Calculated properties

| Formula | System | Functional | Remark | Result |
|---|---|---|---|---|
| Gd-doped m-HfO2 (P21/c), 12.5 cat% Gd, with 3.12% compensating O vacancies | coherent with the (001) plane of the polar phase at +2% biaxial strain, in its own most stable orientation, one SQS supercell (Hf28Gd4O62) | r2SCAN+rVV10 | not checked against measurements | mean strain-clamped static permittivity, electronic plus ionic 17.4; low-frequency clamped dielectric constant normal to the film, long and twofold axes in-plane 19.4; average ion-clamped dielectric constant ε∞ 4.47; minimum principal static dielectric constant (clamped, constant strain) 15.2; intermediate principal static κ at fixed strain 17.6; highest principal static relative permittivity at constant strain 19.4 |
| Ruddlesden-Popper Sr3Ti2O7 | (001) film at +2% biaxial strain, space group Cmc21, the ideal Ruddlesden-Popper cell's axes a ≤ b, single domain at 0 K and fixed strain | GGA-PBEsol | the same calculation in r2SCAN+rVV10 missed its lab check; functionals give different space groups; the cell is polar, so this may be a frozen ferroelectric's response | ⟨εs⟩ 71.7; out-of-plane static dielectric constant 24.3; static dielectric constant along a 95.4; static dielectric constant along b 95.4; static relative permittivity along the c axis 24.3 |
| aluminum-doped HfO2 in the polar Pca2_1 phase, Al on 6.25% of cation sites with compensating V_O on 1.56% of O sites | (001) film, -2% biaxial strain, one Hf30Al2O63 SQS | r2SCAN+rVV10 | not checked against measurements | mean strain-clamped static permittivity, electronic plus ionic 21.4; through-thickness static dielectric constant at fixed strain 25.0; average ion-clamped dielectric constant ε∞ 4.66; εaa(0) at fixed strain, a being the long axis 18.3; ε22^S (static) 21.1; κ along the polar axis c (static, fixed strain) 25.0 |
| titanium-doped tetragonal-phase ZrO2 (P42/nmc), doping level 12.5% of cation sites | coherent with the (111) plane of the polar phase at 0% biaxial strain, in its own most stable orientation, one SQS supercell (Zr28Ti4O64) | GGA-PBEsol | the same calculation in r2SCAN+rVV10 missed its lab check; the tetragonal cell is distorted, and is tetragonal only on average | mean strain-clamped static permittivity, electronic plus ionic 53.6; static permittivity normal to the film at fixed strain, with its fourfold axis at about 55° to the film's normal 54.3; minimum principal static dielectric constant (clamped, constant strain) 20.9; intermediate principal static κ at fixed strain 64.0; highest principal static relative permittivity at constant strain 75.8 |
| Hf0.5Zr0.5O2 in the tetragonal P42/nmc structure with Sb replacing 12.5% of the cations, charge-balanced by vacancies on 3.12% of the O sites | σ = 0, single SQS configuration, Hf14Zr14Sb4O62 | r²SCAN | the same calculation in r2SCAN+rVV10 missed its lab check; the tetragonal cell is distorted, and is tetragonal only on average | mean strain-clamped static permittivity, electronic plus ionic 32.7; minimum principal static dielectric constant (clamped, constant strain) 23.6; intermediate principal static κ at fixed strain 35.2; highest principal static relative permittivity at constant strain 39.4 |
| cerium-doped tetragonal-phase HfO2 (P42/nmc), doping level 6.25% of cation sites | coherent with the (111) plane of the polar phase at -1% biaxial strain, in its own most stable orientation, one SQS supercell (Hf30Ce2O64) | r2SCAN+rVV10 | this method missed its lab check; the tetragonal cell is distorted, and is tetragonal only on average | mean strain-clamped static permittivity, electronic plus ionic 20.6; static permittivity normal to the film at fixed strain, with its fourfold axis at about 55° to the film's normal 14.7; minimum principal static dielectric constant (clamped, constant strain) 14.3; intermediate principal static κ at fixed strain 14.9; highest principal static relative permittivity at constant strain 32.7 |
| P21/c Hf0.25Zr0.75O2 | σ = 0, single SQS configuration, Zr24Hf8O64 | HSE | - | mean strain-clamped static permittivity, electronic plus ionic 18.7; minimum principal static dielectric constant (clamped, constant strain) 15.7; intermediate principal static κ at fixed strain 19.2; highest principal static relative permittivity at constant strain 21.0 |
| monoclinic (P21/c) ZrO2 with Mg on 6.25% of the cation sites and compensating vacancies on 3.12% of the O sites | clamped to the polar phase's (001) plane at 0% biaxial strain, in its own lowest orientation, one quasi-random Zr30Mg2O62 cell | GGA-PBEsol | not checked against measurements | mean strain-clamped static permittivity, electronic plus ionic 19.6; out-of-plane static permittivity at fixed strain, long axis along the film normal and twofold axis in plane 16.8; average ion-clamped dielectric constant ε∞ 5.14; minimum principal static dielectric constant (clamped, constant strain) 16.7; intermediate principal static κ at fixed strain 20.9; highest principal static relative permittivity at constant strain 21.1 |
| Ba-doped m-Hf0.5Zr0.5O2 (P21/c), 6.25 cat% Ba, with 3.12% compensating O vacancies | coherent with the (111) plane of the polar phase at -2% biaxial strain, in its own most stable orientation, one SQS supercell (Hf15Zr15Ba2O62) | r2SCAN+rVV10 | not checked against measurements | mean strain-clamped static permittivity, electronic plus ionic 19.9; out-of-plane static dielectric constant at constant strain, long axis about 55° and twofold axis about 55° off the film normal, the normal lying in its acute angle 19.7; average ion-clamped dielectric constant ε∞ 4.73; minimum principal static dielectric constant (clamped, constant strain) 15.8; intermediate principal static κ at fixed strain 20.7; highest principal static relative permittivity at constant strain 23.4 |
| Gd-doped m-Hf0.5Zr0.5O2 (P21/c), 6.25 cat% Gd, with 1.56% compensating O vacancies | coherent with the (001) plane of the polar phase at -1% biaxial strain, in its own most stable orientation, one SQS supercell (Hf15Zr15Gd2O63) | GGA-PBEsol | not checked against measurements | mean strain-clamped static permittivity, electronic plus ionic 18.6; out-of-plane static permittivity at fixed strain, long axis along the film normal and twofold axis in plane 16.0; average ion-clamped dielectric constant ε∞ 5.07; minimum principal static dielectric constant (clamped, constant strain) 15.7; intermediate principal static κ at fixed strain 19.6; highest principal static relative permittivity at constant strain 20.4 |
| rutile TiO2 with 2 N for O and 1 O vacancy in 8 formula units | lowest arrangement found, stress-free, space group Imm2, the ideal rutile cell's axes a ≤ b, single domain at 0 K and fixed strain | GGA-PBEsol | the same calculation in r2SCAN+rVV10 missed its lab check; undoped rutile TiO2 comes out much too soft | ⟨εs⟩ 78.0; static dielectric constant along a 64.5; static dielectric constant along b 64.5; static relative permittivity along the c axis 105 |
| Al:ZrO2, monoclinic P21/c, with Al on 6.25% of cation sites, compensating V_O on 1.56% and uncompensated V_O on 1.56% of O sites | σ = 0, single SQS configuration, Zr30Al2O62 | GGA-PBEsol | not checked against measurements | mean strain-clamped static permittivity, electronic plus ionic 19.9; average ion-clamped dielectric constant ε∞ 5.46; minimum principal static dielectric constant (clamped, constant strain) 16.5; intermediate principal static κ at fixed strain 20.5; highest principal static relative permittivity at constant strain 22.7 |
| calcium-doped ZrO2 in the polar Pca2_1 phase, Ca on 3.12% of cation sites with compensating V_O on 1.56% of O sites | (111) film, +1% biaxial strain, one Zr31CaO63 SQS | r2SCAN+rVV10 | not checked against measurements | mean strain-clamped static permittivity, electronic plus ionic 26.2; through-thickness static dielectric constant at fixed strain 26.1; average ion-clamped dielectric constant ε∞ 4.98; εaa(0) at fixed strain, a being the long axis 21.9; ε22^S (static) 27.6; κ along the polar axis c (static, fixed strain) 29.1 |
| Hf0.5Zr0.5O2 in the tetragonal P42/nmc structure with Y replacing 12.5% of the cations, charge-balanced by vacancies on 3.12% of the O sites | σ = 0, single SQS configuration, Hf14Zr14Y4O62 | DFT-LDA | the same calculation in r2SCAN+rVV10 missed its lab check | mean strain-clamped static permittivity, electronic plus ionic 31.0; minimum principal static dielectric constant (clamped, constant strain) 25.7; intermediate principal static κ at fixed strain 33.2; highest principal static relative permittivity at constant strain 34.1 |
| gadolinium-doped Hf0.5Zr0.5O2 in the polar Pca2_1 phase, Gd on 12.5% of cation sites with compensating V_O on 3.12% of O sites | (111) film, +2% biaxial strain, one Hf14Zr14Gd4O62 SQS | GGA-PBEsol | not checked against measurements; the polar phase is strongly distorted; linear only in small fields | mean strain-clamped static permittivity, electronic plus ionic 38.5; through-thickness static dielectric constant at fixed strain 35.5; εaa(0) at fixed strain, a being the long axis 25.6; ε22^S (static) 32.4; κ along the polar axis c (static, fixed strain) 57.4 |
| Al:Hf0.5Zr0.5O2, monoclinic P21/c, with Al on 6.25% of cation sites, compensating V_O on 1.56% and uncompensated V_O on 1.56% of O sites | σ = 0, single SQS configuration, Hf15Zr15Al2O62 | r2SCAN+rVV10 | not checked against measurements | mean strain-clamped static permittivity, electronic plus ionic 18.2; average ion-clamped dielectric constant ε∞ 4.84; minimum principal static dielectric constant (clamped, constant strain) 15.1; intermediate principal static κ at fixed strain 18.9; highest principal static relative permittivity at constant strain 20.5 |
| perovskite-type SrTiO3 in which lanthanum replaces 1 of the strontium atoms and gallium replaces 1 of the titanium atoms in 8 formula units | one stress-free quasi-random supercell, space group: P1, pseudocubic axes: a ≤ b ≤ c, single domain, temperature: 0 K, strain: fixed | GGA-PBEsol | the same calculation in r2SCAN+rVV10 missed its lab check; a very soft mode makes the permittivity uncertain along one axis; functionals disagree on how polar it is; the cell is polar, so this may be a frozen ferroelectric's response; omits the quantum motion that keeps real SrTiO3 non-polar | ⟨εs⟩ 388; static dielectric constant along a 415; static dielectric constant along b 294; static relative permittivity along the c axis 456 |
| aluminum and titanium co-doped monoclinic Hf0.5Zr0.5O2 (P21/c) on 12.5% and 6.25% of cation sites respectively, with 3.12% of O sites vacant for charge compensation | σ = 0, single SQS configuration, Hf13Zr13Al4Ti2O62 | HSE | - | mean strain-clamped static permittivity, electronic plus ionic 18.4; minimum principal static dielectric constant (clamped, constant strain) 16.0; intermediate principal static κ at fixed strain 18.9; highest principal static relative permittivity at constant strain 20.5 |
| FE-phase ZrO2 (Pca21) with [Y] = 12.5% of cation sites, compensating [V_O] = 3.12% of O sites and the dopants filling consecutive cation c-planes one by one | unstrained Zr28Y4O62 supercell | GGA-PBEsol | the polar phase is strongly distorted; linear only in small fields | mean strain-clamped static permittivity, electronic plus ionic 33.4; εaa(0) at fixed strain, a being the long axis 23.9; ε22^S (static) 31.1; κ along the polar axis c (static, fixed strain) 45.1 |
| polar orthorhombic (Pca21) HfO2 with uncompensated vacancies on 3.12% of the O sites | (001) film at 0% biaxial strain, Hf32O62 cell | r2SCAN+rVV10 | not checked against measurements | mean strain-clamped static permittivity, electronic plus ionic 21.2; through-thickness static dielectric constant at fixed strain 21.5; average ion-clamped dielectric constant ε∞ 5.08; εaa(0) at fixed strain, a being the long axis 19.1; ε22^S (static) 23.0; κ along the polar axis c (static, fixed strain) 21.5 |
| Al-doped m-Hf0.5Zr0.5O2 (P21/c), 6.25 cat% Al, with 1.56% compensating O vacancies | coherent with the (001) plane of the polar phase at 0% biaxial strain, in its own most stable orientation, one SQS supercell (Hf15Zr15Al2O63) | r²SCAN | not checked against measurements | mean strain-clamped static permittivity, electronic plus ionic 18.5; out-of-plane static permittivity at fixed strain, long axis along the film normal and twofold axis in plane 15.8; average ion-clamped dielectric constant ε∞ 4.61; minimum principal static dielectric constant (clamped, constant strain) 15.4; intermediate principal static κ at fixed strain 19.5; highest principal static relative permittivity at constant strain 20.5 |
| barium-doped ZrO2 in the polar Pca2_1 phase, Ba on 3.12% of cation sites with compensating V_O on 1.56% of O sites | (111) film, +3% biaxial strain, one Zr31BaO63 SQS | r²SCAN | not checked against measurements | mean strain-clamped static permittivity, electronic plus ionic 32.9; through-thickness static dielectric constant at fixed strain 32.1; average ion-clamped dielectric constant ε∞ 4.95; εaa(0) at fixed strain, a being the long axis 23.3; ε22^S (static) 34.1; κ along the polar axis c (static, fixed strain) 41.3 |
| Y-doped m-HfO2 (P21/c), 6.25 cat% Y, with 1.56% compensating O vacancies | coherent with the (001) plane of the polar phase at +2% biaxial strain, in its own most stable orientation, one SQS supercell (Hf30Y2O63) | GGA-PBEsol | not checked against measurements | mean strain-clamped static permittivity, electronic plus ionic 18.0; low-frequency clamped dielectric constant normal to the film, long and twofold axes in-plane 20.4; average ion-clamped dielectric constant ε∞ 4.87; minimum principal static dielectric constant (clamped, constant strain) 15.3; intermediate principal static κ at fixed strain 18.3; highest principal static relative permittivity at constant strain 20.5 |
| ZrO2 in the tetragonal P42/nmc structure with Ga replacing 12.5% of the cations, charge-balanced by vacancies on 3.12% of the O sites | coherent with the (001) plane of the polar phase at -2% biaxial strain, in its own most stable orientation, one SQS supercell (Zr28Ga4O62) | r2SCAN+rVV10 | this method missed its lab check; the tetragonal cell is distorted, and is tetragonal only on average | mean strain-clamped static permittivity, electronic plus ionic 28.0; mechanically clamped static dielectric constant in the film's thickness direction, with the fourfold axis in that direction 24.5; minimum principal static dielectric constant (clamped, constant strain) 24.4; intermediate principal static κ at fixed strain 28.1; highest principal static relative permittivity at constant strain 31.5 |